Simulation summary

Calculations on Fe-site Mn in perovskite strontium ferrate(IV) (1-in-8 replacement) with r2SCAN+rVV10 yield a density of states within about 0.4 eV of the Fermi level of 0.139 states/eV per atom, a spin polarisation near the Fermi level of 19.66 %, a net spin moment of the cell of 30.59 μB and a largest spin moment on one atom of 3.400 μB. With DFT-HSE06, we obtain for the (11-20) surface of Ba2PtGa in R3m (9.0 Å film) (remark: doubtful: it includes the strain energy of another functional's geometry) a surface energy of 0.45 J/m2.